First-principles data

[scalar-relativistic PBE0] homonuclear pair of neutral iridium atoms in isolation, lowest electronic state found, relative to the separate atoms (remark: not checked against measurements): interaction energy (0.45 Å apart) = 7767.1 eV, interaction energy (0.5 Å apart) = 5424.9 eV, interaction energy (0.6 Å apart) = 2763.3 eV, interaction energy (0.7 Å apart) = 1520.6 eV, interaction energy (0.8 Å apart) = 871.8 eV, interaction energy (0.9 Å apart) = 512.8 eV
[scalar-relativistic CCSD(T)] pair of neutral Ca and Xe atoms in vacuum, lowest electronic state found, relative to the separate atoms (remark: not checked against measurements): interaction energy (1.3 Å apart) = 70.79 eV, interaction energy (1.4 Å apart) = 52.09 eV, interaction energy (1.5 Å apart) = 38.02 eV, interaction energy (1.6 Å apart) = 27.83 eV, interaction energy (1.8 Å apart) = 15.09 eV, interaction energy (2 Å apart) = 8.212 eV
[scalar-relativistic MP2] pair of neutral V and Hg atoms in vacuum, lowest electronic state found, relative to the separate atoms (remark: not checked against measurements): interaction energy (1 Å apart) = 170.7 eV, interaction energy (1.1 Å apart) = 110.3 eV, interaction energy (1.2 Å apart) = 72.49 eV, interaction energy (1.3 Å apart) = 48.47 eV, interaction energy (1.4 Å apart) = 32.54 eV, interaction energy (1.5 Å apart) = 22.28 eV
[scalar-relativistic CCSD(T)] an isolated pair of neutral V and Ir atoms, lowest electronic state found, relative to the separate atoms (remark: not checked against measurements; lacks spin-orbit coupling, which matters here): interaction energy (1.6 Å apart) = 0.148 eV
[scalar-relativistic CCSD(T)] an isolated pair of neutral Ni and Sb atoms, lowest electronic state found, relative to the separate atoms (remark: not checked against measurements): interaction energy (0.7 Å apart) = 661.9 eV, interaction energy (0.8 Å apart) = 405.8 eV, interaction energy (0.9 Å apart) = 255.6 eV, interaction energy (1 Å apart) = 159.9 eV, interaction energy (1.1 Å apart) = 98.97 eV, interaction energy (1.2 Å apart) = 61.44 eV
[scalar-relativistic Hartree-Fock] an isolated pair of neutral C and Pd atoms, lowest electronic state found, relative to the separate atoms (remark: not checked against measurements): interaction energy (0.45 Å apart) = 772.0 eV, interaction energy (0.5 Å apart) = 576.4 eV, interaction energy (0.6 Å apart) = 327.8 eV, interaction energy (0.7 Å apart) = 181.3 eV, interaction energy (0.8 Å apart) = 100.1 eV, interaction energy (0.9 Å apart) = 55.77 eV
[scalar-relativistic LDA] an isolated pair of neutral S and In atoms, lowest electronic state found, relative to the separate atoms (remark: not checked against measurements): interaction energy (1.3 Å apart) = 30.56 eV, interaction energy (1.4 Å apart) = 18.75 eV, interaction energy (1.5 Å apart) = 10.63 eV, interaction energy (1.6 Å apart) = 5.070 eV, interaction energy (1.8 Å apart) = -1.087 eV, interaction energy (2 Å apart) = -3.500 eV
[scalar-relativistic PBE0] pair of neutral Li and Be atoms in vacuum, lowest electronic state found, relative to the separate atoms (remark: not checked against measurements): interaction energy (0.6 Å apart) = 33.69 eV, interaction energy (0.7 Å apart) = 21.80 eV, interaction energy (0.8 Å apart) = 15.16 eV, interaction energy (0.9 Å apart) = 11.23 eV, interaction energy (1 Å apart) = 8.727 eV, interaction energy (1.1 Å apart) = 6.990 eV
[scalar-relativistic PBE0] pair of neutral S and La atoms in vacuum, lowest electronic state found, relative to the separate atoms (remark: not checked against measurements): interaction energy (0.6 Å apart) = 904.0 eV, interaction energy (0.7 Å apart) = 542.4 eV, interaction energy (0.8 Å apart) = 349.1 eV, interaction energy (0.9 Å apart) = 235.9 eV, interaction energy (1 Å apart) = 160.2 eV, interaction energy (1.1 Å apart) = 108.5 eV
[scalar-relativistic LDA] pair of neutral Cr and La atoms in vacuum, lowest electronic state found, relative to the separate atoms (remark: not checked against measurements): interaction energy (1.3 Å apart) = 30.24 eV, interaction energy (1.4 Å apart) = 16.89 eV, interaction energy (1.5 Å apart) = 8.478 eV, interaction energy (1.6 Å apart) = 3.288 eV, interaction energy (1.8 Å apart) = -1.829 eV, interaction energy (2 Å apart) = -3.191 eV
[scalar-relativistic r²SCAN] an isolated pair of neutral Te and Ta atoms, lowest electronic state found, relative to the separate atoms (remark: not checked against measurements): interaction energy (0.4 Å apart) = 8278.4 eV, interaction energy (0.45 Å apart) = 5707.5 eV, interaction energy (0.5 Å apart) = 4064.1 eV, interaction energy (0.6 Å apart) = 2213.2 eV, interaction energy (0.7 Å apart) = 1264.4 eV, interaction energy (0.8 Å apart) = 745.2 eV
[scalar-relativistic LDA] pair of neutral Nb and Hg atoms in vacuum, lowest electronic state found, relative to the separate atoms (remark: not checked against measurements): interaction energy (2.4 Å apart) = -0.446 eV, interaction energy (2.6 Å apart) = -0.781 eV, interaction energy (2.8 Å apart) = -0.808 eV
[scalar-relativistic ωB97M-V] an isolated pair of neutral H and P atoms, lowest electronic state found, relative to the separate atoms (remark: not checked against measurements): interaction energy (0.25 Å apart) = 252.2 eV, interaction energy (0.3 Å apart) = 178.3 eV, interaction energy (0.35 Å apart) = 132.1 eV, interaction energy (0.4 Å apart) = 100.5 eV, interaction energy (0.45 Å apart) = 77.35 eV, interaction energy (0.5 Å apart) = 59.60 eV
[scalar-relativistic CCSD(T)] an isolated pair of neutral Be and Sc atoms, lowest electronic state found, relative to the separate atoms (remark: not checked against measurements): interaction energy (0.07 Å apart) = 10725.8 eV, interaction energy (0.1 Å apart) = 6353.2 eV, interaction energy (0.125 Å apart) = 4480.3 eV, interaction energy (0.15 Å apart) = 3327.8 eV, interaction energy (0.2 Å apart) = 2013.5 eV, interaction energy (0.25 Å apart) = 1296.3 eV
[scalar-relativistic ωB97M-V] an isolated pair of neutral Na and Sn atoms, lowest electronic state found, relative to the separate atoms (remark: not checked against measurements; the basis may hold a barely bound electron too tightly): interaction energy (0.2 Å apart) = 9927.6 eV
[scalar-relativistic ωB97M-V] pair of neutral Ru and Ir atoms in vacuum, lowest electronic state found, relative to the separate atoms (remark: not checked against measurements): interaction energy (0.4 Å apart) = 7673.7 eV, interaction energy (0.45 Å apart) = 5322.4 eV, interaction energy (0.5 Å apart) = 3770.5 eV, interaction energy (0.6 Å apart) = 2041.6 eV, interaction energy (0.7 Å apart) = 1172.6 eV, interaction energy (0.8 Å apart) = 682.8 eV
[scalar-relativistic CCSD(T)] pair of neutral Ne and Sc atoms in vacuum, lowest electronic state found, relative to the separate atoms (remark: not checked against measurements): interaction energy (0.9 Å apart) = 70.48 eV, interaction energy (1 Å apart) = 48.23 eV, interaction energy (1.1 Å apart) = 32.76 eV, interaction energy (1.2 Å apart) = 21.79 eV, interaction energy (1.3 Å apart) = 14.23 eV, interaction energy (1.4 Å apart) = 9.191 eV
[scalar-relativistic CCSD(T)] an isolated pair of neutral Nb and Hf atoms, lowest electronic state found, relative to the separate atoms (remark: not checked against measurements; lacks spin-orbit coupling, which matters here): interaction energy (1.2 Å apart) = 80.01 eV, interaction energy (1.3 Å apart) = 48.62 eV, interaction energy (1.4 Å apart) = 28.57 eV, interaction energy (1.5 Å apart) = 15.89 eV, interaction energy (1.6 Å apart) = 8.023 eV, interaction energy (2 Å apart) = -2.593 eV
[scalar-relativistic ωB97M-V] pair of neutral Xe and Re atoms in vacuum, lowest electronic state found, relative to the separate atoms (remark: not checked against measurements; lacks spin-orbit coupling, which matters here): interaction energy (3.25 Å apart) = 0.200 eV, interaction energy (3.5 Å apart) = 0.074 eV, interaction energy (3.75 Å apart) = 0.011 eV
[scalar-relativistic MP2] pair of neutral Na and K atoms in vacuum, lowest electronic state found, relative to the separate atoms (remark: not checked against measurements): interaction energy (0.4 Å apart) = 1007.8 eV, interaction energy (0.45 Å apart) = 752.4 eV, interaction energy (0.5 Å apart) = 555.3 eV, interaction energy (0.6 Å apart) = 314.0 eV, interaction energy (0.7 Å apart) = 190.6 eV, interaction energy (0.8 Å apart) = 124.0 eV
[scalar-relativistic PBE0] pair of neutral Sc and Ag atoms in vacuum, lowest electronic state found, relative to the separate atoms (remark: not checked against measurements): interaction energy (1.2 Å apart) = 52.41 eV, interaction energy (1.3 Å apart) = 34.27 eV, interaction energy (1.4 Å apart) = 22.39 eV, interaction energy (1.5 Å apart) = 14.49 eV, interaction energy (1.6 Å apart) = 9.318 eV, interaction energy (1.8 Å apart) = 3.594 eV
[scalar-relativistic ωB97M-V] an isolated pair of neutral Ar and Te atoms, lowest electronic state found, relative to the separate atoms (remark: not checked against measurements): interaction energy (0.6 Å apart) = 990.5 eV, interaction energy (0.7 Å apart) = 592.7 eV, interaction energy (0.8 Å apart) = 374.6 eV, interaction energy (0.9 Å apart) = 249.1 eV, interaction energy (1 Å apart) = 169.9 eV, interaction energy (1.1 Å apart) = 117.3 eV
[scalar-relativistic r²SCAN] pair of neutral Ar and Lu atoms in vacuum, lowest electronic state found, relative to the separate atoms (remark: not checked against measurements): interaction energy (2.2 Å apart) = 1.717 eV, interaction energy (2.4 Å apart) = 0.939 eV, interaction energy (2.6 Å apart) = 0.522 eV, interaction energy (2.8 Å apart) = 0.303 eV, interaction energy (3 Å apart) = 0.180 eV, interaction energy (3.25 Å apart) = 0.092 eV
[scalar-relativistic MP2] pair of neutral O and Ti atoms in vacuum, lowest electronic state found, relative to the separate atoms (remark: not checked against measurements): interaction energy (0.4 Å apart) = 786.6 eV, interaction energy (0.45 Å apart) = 582.0 eV, interaction energy (0.5 Å apart) = 428.0 eV, interaction energy (0.6 Å apart) = 227.5 eV, interaction energy (0.7 Å apart) = 121.2 eV, interaction energy (0.8 Å apart) = 64.89 eV
[scalar-relativistic CCSD(T)] an isolated pair of neutral Zn and Sr atoms, lowest electronic state found, relative to the separate atoms (remark: not checked against measurements): interaction energy (0.4 Å apart) = 3480.8 eV, interaction energy (0.45 Å apart) = 2485.9 eV, interaction energy (0.5 Å apart) = 1815.7 eV, interaction energy (0.6 Å apart) = 1035.3 eV, interaction energy (0.7 Å apart) = 569.1 eV, interaction energy (0.8 Å apart) = 327.9 eV
[scalar-relativistic MP2] pair of neutral Cu and Ru atoms in vacuum, lowest electronic state found, relative to the separate atoms (remark: not checked against measurements): interaction energy (1.8 Å apart) = 1.214 eV, interaction energy (2 Å apart) = -0.818 eV, interaction energy (2.2 Å apart) = -1.585 eV
[scalar-relativistic Hartree-Fock] pair of neutral K and Nb atoms in vacuum, lowest electronic state found, relative to the separate atoms (remark: not checked against measurements): interaction energy (1.2 Å apart) = 63.05 eV, interaction energy (1.3 Å apart) = 44.03 eV, interaction energy (1.4 Å apart) = 31.10 eV, interaction energy (1.5 Å apart) = 22.07 eV, interaction energy (1.6 Å apart) = 15.70 eV, interaction energy (1.8 Å apart) = 8.107 eV
[scalar-relativistic MP2] an isolated pair of neutral F and I atoms, lowest electronic state found, relative to the separate atoms (remark: not checked against measurements): interaction energy (1.1 Å apart) = 43.15 eV, interaction energy (1.2 Å apart) = 23.87 eV, interaction energy (1.3 Å apart) = 12.22 eV, interaction energy (1.4 Å apart) = 5.244 eV, interaction energy (1.5 Å apart) = 1.137 eV, interaction energy (1.6 Å apart) = -1.208 eV
[scalar-relativistic PBE0] pair of neutral Al and Cu atoms in vacuum, lowest electronic state found, relative to the separate atoms (remark: not checked against measurements): interaction energy (0.2 Å apart) = 7197.8 eV, interaction energy (0.25 Å apart) = 4573.5 eV, interaction energy (0.3 Å apart) = 2985.1 eV, interaction energy (0.35 Å apart) = 2019.6 eV, interaction energy (0.4 Å apart) = 1409.4 eV, interaction energy (0.45 Å apart) = 1009.3 eV
[scalar-relativistic CCSD(T)] pair of neutral Se and Kr atoms in vacuum, lowest electronic state found, relative to the separate atoms (remark: not checked against measurements): interaction energy (2 Å apart) = 3.005 eV, interaction energy (2.2 Å apart) = 1.666 eV, interaction energy (2.4 Å apart) = 1.199 eV, interaction energy (2.6 Å apart) = 0.832 eV, interaction energy (2.8 Å apart) = 0.418 eV, interaction energy (3 Å apart) = 0.198 eV
[scalar-relativistic MP2] homonuclear pair of neutral rhodium atoms in isolation, lowest electronic state found, relative to the separate atoms (remark: not checked against measurements; less sure, as one determinant describes the pair poorly): interaction energy (0.7 Å apart) = 960.8 eV
[scalar-relativistic MP2] pair of neutral Mg and Pt atoms in vacuum, lowest electronic state found, relative to the separate atoms (remark: not checked against measurements): interaction energy (0.6 Å apart) = 764.4 eV, interaction energy (0.7 Å apart) = 451.4 eV, interaction energy (0.8 Å apart) = 277.9 eV